Calculated properties

Calculations on a Cl atom (in Cl4Ta; bonded to Ta, and to Zr of the surface; accepting an H bond from O; Cl-Ta 2.47 Å, Cl-surface Zr 2.68 Å) of the adsorbed product of the step O-H* + TaCl5 → O-TaCl4* + HCl on surface-hydroxylated m-ZrO2(-111) (4.5 OH_br/nm²) (coverage 0.75 per nm²) with PBEsol ΔSCF on r2SCAN+rVV10 geometries (remark: not checked against measurements; the product may have lower forms) yield a core-level Cl 2p3/2 binding-energy shift (relative to Cl bonded to Ta in gaseous TaCl5, a mean over 5 such atoms) of -2.27 eV.
Calculations on an O atom (bonded to 4 Zn; 3.29 Å from the defect) at an O vacancy (charge 0; the missing O was bonded to 1 In and 3 Zn; nearest metals In at 2.1 Å, Zn at 2.2 Å, Zn at 2.5 Å, Zn at 2.7 Å and Zn at 3.1 Å) in amorphous In-Zn oxide (In:Zn = 1:5) with DFT-r2SCAN (remark: not checked against measurements; a learned potential made the glass; it may ionize in a larger cell; with the core hole its sign may differ) yield an initial-state O 1s binding-energy shift (relative to its element's mean in the defect-free film) of 0.06 eV and an initial-state O 1s binding-energy shift (relative to the same atom without the defect) of 0.23 eV.
With r2SCAN+rVV10//rev-vdW-DF2, we obtain for the reaction CoCp2* → Co(cyclo[CCHCHCHCH])(Cp)* + H* on Co/Si-terminated CoSi(100) precovered with 3.8 I per nm² (1.56 nm² cell) (remark: the same calculation in rev-vdW-DF2 missed its lab check on clean surfaces' barriers; the search may have missed a lower arrangement of the layer; the slab's lower magnetic state isn't used) an activation barrier from the adsorbed reactant of 0.25 eV and an energy of the transition state less that on the clean surface, both relative to the gas of -0.77 eV.
Calculations on the etch step (*Ge)(*GeF)2GeF + HCl(g) → (*Ge)(*GeF)GeClF + *GeHF (HCl breaking the Ge-Ge chain bond) on F-Ge(110) surface with each top Ge atom singly terminated (1.36 nm² cell) with r2SCAN+rVV10 yield a zero-point correction to the activation barrier (from the adsorbed state) of -0.10 eV, a zero-point correction to the transition-state energy (relative to the separated reactants) of -0.05 eV, a zero-point correction to the adsorption energy before reaction of 0.05 eV and a zero-point correction to the reaction energy (from the separated reactants to the product) of 0.06 eV.
With ωB97M-V with measured sublimation enthalpies, we obtain for the reaction Ni(iPr-dad)2(g) + 25/2 O2(g) → Ni(s) + 12 CO2(g) + 4 HCN(g) + 13 H2(g) + H2O(g) (iPr-dad: 1,4-diisopropyl-1,4-diazabutadiene) (remark: this method missed its lab check) a reaction enthalpy at 298 K of -44.39 eV.
Calculations on AlH3 surface species on a Ni2Al3(10-11) slab with aluminum termination with optB88-vdW//rev-vdW-DF2 (remark: the same calculation in rev-vdW-DF2 missed its lab check on binding energies) yield a harmonic free energy of adsorption at 10 Pa (200 °C) of -1.04 eV, a harmonic free energy of adsorption at 10 Pa (300 °C) of -0.78 eV and a harmonic free energy of adsorption at 10 Pa (400 °C) of -0.53 eV.
With G0W0@ωB97X-D3(BJ)//ωB97X-D3(BJ), we obtain for gaseous MoFCl2 (name: dichlorofluoromolybdenum) (remark: not checked against measurements) a binding energy of occupied level 7 (counted from the highest, with levels of like energy grouped) of 13.3 eV, a binding energy of occupied level 8 (counted from the highest, with levels of like energy grouped) of 13.5 eV, a binding energy of occupied level 9 (counted from the highest, with levels of like energy grouped) of 13.9 eV, a binding energy of occupied level 10 (counted from the highest, with levels of like energy grouped) of 14.2 eV, a binding energy of occupied level 11 (counted from the highest, with levels of like energy grouped) of 15.2 eV and a binding energy of occupied level 12 (counted from the highest, with levels of like energy grouped) of 15.6 eV.
Calculations on the aqueous equilibrium [Zr(OH)2(H2O)6]²⁺ + C6H5NO2 ⇌ [Zr(C6H4NO2)(OH)(H2O)5]²⁺ + 2 H2O (ligand, in any protonation state: picolinate) with ωB97M-V/SMD//B3LYP-D4 with no outer waters (remark: not checked against measurements, and ωB97M-V/SMD's mean absolute error on binding constants is 9.3 log units) yield a log10 of the equilibrium constant at 25 °C of 5.8 and a standard Gibbs energy of reaction at 25 °C of -33.3 kJ/mol.
Calculations on a single manganese adatom at a close-packed step of Rh(100) with transition-state theory on PBEsol (remark: the same calculation in r2SCAN+rVV10 missed its lab check on barriers; the prefactor is assumed, and may be tenfold off) yield a rate per path of descending the step by exchange (25 °C) of 1.5e-07 s⁻¹, a rate per path of descending the step by exchange (100 °C) of 0.0011 s⁻¹, a rate per path of descending the step by exchange (250 °C) of 32 s⁻¹ and a rate per path of descending the step by exchange (400 °C) of 9100 s⁻¹.
Calculations on the uncharged aqueous species [Co(C5H7O2)2(H2O)2] (octahedral, quartet, ligand bound by 4 carbonyl O; ligand, in any protonation state: acetylacetonate) with ωB97M-V/SMD//B3LYP-D4 with no outer waters yield a HOMO energy of -8.558 eV, a LUMO energy (may be a diffuse state) of 0.702 eV, a continuum solvation energy of -91.0 kJ/mol and a dipole moment of 4.32 D.
Calculations on a C atom (in C2H5Zn; bonded to 2 H, C and Zn) of reacted ZnEt2 (split into C2H5Zn (on O) and C2H5 (on Zn)) on hydroxylated wurtzite ZnO(0001), with 5.6 bridging OH per nm² (coverage 0.92 per nm²) with HSE06 ΔSCF on r2SCAN+rVV10 geometries (remark: its lab check passed, but had no case like this; the slab has an unscreened polarization field; the slab's own field lowers the top's lines by roughly 0.2 eV against the substrate's; other products may be lower) yield a core-level C 1s binding energy (from the vacuum level of the adsorbate-free surface, calibrated to one measured line) of 286.86 eV.
With optB88-vdW//rev-vdW-DF2, we obtain for CH3CH2OH adsorbed on Ru(0001) with a precoverage of 5.9 CH3 nm⁻² (1.02 nm² cell) (remark: the same calculation in rev-vdW-DF2 missed its lab check on clean surfaces; it binds differently on the clean surface) a change in adsorption energy from the clean surface (positive if weaker) of 0.19 eV.
Calculations on V_Ga-Al_Ga in wurtzite GaN (charge -3, C1 symmetry, local vibrational mode: the highest of 5 found about its light atoms, mainly a stretch of N-Al) with HSE06 at r2SCAN's lattice yield a harmonic wavenumber of 862 cm-1.
Calculations on a Ga atom (bonded to 4 O; 3.45 Å from the defect) at an O vacancy holding one H (charge -1; as H on metal; the missing O was bonded to 2 Ga and 2 Zn; nearest metals Zn at 1.8 Å, Zn at 2.2 Å, Ga at 2.7 Å, Ga at 3.1 Å and Ga at 3.4 Å) in amorphous In-Ga-Zn-O (In:Ga:Zn = 1:3:6) with DFT-r2SCAN (remark: such values missed their lab check; a learned potential made the glass; it may ionize in a larger cell; metals trap two of the electrons, and in HSE06 such forms are almost never as stable as charge +1) yield a quadrupole coupling C_Q of ⁷¹Ga of 18.6 MHz and a field-gradient asymmetry η of 0.49.
With optB86b-vdW on r2SCAN geometries, we obtain for Fe on Nb's site in NbN [P-6m2] (rich limits set by the pure elements or spontaneous vacancies, ignoring other compounds) (remark: not checked against measurements) a solution energy (Nb-rich, Fe from bulk Fe) of 2.80 eV and a solution energy (N-rich, Fe from bulk Fe) of 0.13 eV.
With r2SCAN+rVV10 on rev-vdW-DF2 geometries, we obtain for an ordered monolayer of the carboxylic acid C5H10O2 (R-COOH → RCOO* + H*, R = butyl, H* on a surface anion) on unpassivated (110) face of rutile-structured GeO2 (2.8 molecules per nm², 1 per cell) (remark: not checked against measurements; sensitive to the slab's thickness) a reaction energy per molecule (from the uncoated surface and the gas, negative if favourable) of -2.76 eV.
Calculations on a Ga vacancy with added H near the interface of Al2O3 on GaN(0001) (0.8 Å into the GaN from interface 1, the Ga face, (0001), of GaN against Al2O3) with DFT-HSE06 (remark: one site in one model; this method missed its lab check) yield an isotropic N-14 hyperfine coupling of the atom with the most spin (charge state +3) of 22.6 MHz.
With HISS, we obtain for V_Si near the interface of SiO2 on strain-relaxed Si0.75Ge0.25(001) (1.2 Å into the Si0.75Ge0.25 from interface 1, at a site bonded to 1 Ge + 1 O + 2 Si) (remark: one site in one model; includes a wider rearrangement of the stack; the carrier is trapped on other atoms nearby; its rebonding leaves an atom further out short of a bond; the same calculation in HSE06 missed its lab check) an effective correlation energy U (charge +1) of 1.61 eV.
Calculations on the reaction Si-O + HF → Si-F + H-O of one molecule with one Si-O bond in glassy Na2Si2O5 (at one 1.64 Å bond picked as typical, with the attacked Si bonded to 4 O, and the leaving O to 2 Si at an angle of 130° to the bond) with transition-state theory on r2SCAN+rVV10 (remark: not checked against measurements; a learned potential made the glass; other bonds change too; the search is unsure in glasses with a metal; the highest of 2 saddles; no tunnelling or back reaction) yield a log10 of the rate per bond in s⁻¹ (in equilibrium with the gas at 1 bar, 400 °C) of -1.0 and a log10 of the rate per bond in s⁻¹ (in equilibrium with the gas at 1 bar, 900 °C) of 2.2.
Calculations on gaseous TeH(OtBu) (name: (tert-butoxo)hydridotellurium) with G0W0@ωB97X-D3(BJ)//ωB97X-D3(BJ) (remark: not checked against measurements) yield a binding energy of occupied level 14 (counted from the highest, with levels of like energy grouped) of 25.0 eV and a binding energy of occupied level 15 (counted from the highest, with levels of like energy grouped) of 30.4 eV.
Calculations on a C atom (in C5HCuF6O2; bonded to O and 2 C; one of 2 alike) of the adsorbed product of the step Si-H* + Cu(hfac)2 → Si-Cu(hfac)* + Hhfac on Si(100)-(2×1), with one H on each dimer atom (coverage 0.85 per nm²) with r2SCAN+rVV10 (remark: the product may have lower forms) yield a bond length C-O of 1.26 Å, a shortest bond length C-C of 1.39 Å, a longest bond length C-C of 1.54 Å and a height above the adsorbate-free surface's top heavy atom of 3.8 Å.
Calculations on an O atom (of a hydroxyl; neighbours Ga at 1.87 Å (which has 4 O), Ga at 2.03 Å (5 O); H at 0.971 Å; 0.97 Å from the defect) at interstitial H (charge -1; as a hydroxyl; nearest metals Ga at 2.4 Å, Ga at 2.6 Å, Ga at 2.8 Å, Ga at 2.9 Å and Ga at 3.1 Å) in gallium zinc oxide (amorphous, 2 Ga per 1 Zn) with HSE06 on r2SCAN geometries (remark: such values missed their lab check; a learned potential made the glass; metals trap two of the electrons) yield a quadrupole coupling C_Q of ¹⁷O of -6.51 MHz and a field-gradient asymmetry η of 0.87.
With RPBE on rescaled r2SCAN geometries, we obtain for a free-standing 0.77 nm thick (0001) film of Al3Ir [P63/mmc] (6 atomic layers, both faces Al-terminated and cut 1.32 Å above the next Al/Ir layer, 300 K, current along [1-100]) (remark: not checked against measurements) a ballistic conductance per width (Fermi level shifted by -0.2 eV) of 5.09 G₀/nm, a ballistic conductance per width (Fermi level shifted by -0.1 eV) of 5.80 G₀/nm, a ballistic conductance per width (Fermi level shifted by +0.1 eV) of 5.14 G₀/nm and a ballistic conductance per width (Fermi level shifted by +0.2 eV) of 4.72 G₀/nm.
With HSE06 ΔSCF, we obtain for an O atom (bonded to 2 Si at 1.65 to 1.66 Å with an angle of 139°; 2.6 Å from the defect's centre; 2.9 Å into the amorphous SiO2 from the Si0.5Ge0.5/SiO2 interface at the channel's upper face) at an O vacancy (charge 0; 2.3 Å into the amorphous SiO2 from the Si0.5Ge0.5/SiO2 interface at the channel's upper face) in a stack of HfO2/SiO2 on strained Si0.5Ge0.5(001) lattice-matched in plane to Si (remark: atoms' shifts narrowly missed their lab check; one small model of the interface; the alloy is an ordered stand-in) a core-level O 1s binding-energy shift (relative to the same atom without the defect) of -0.38 eV.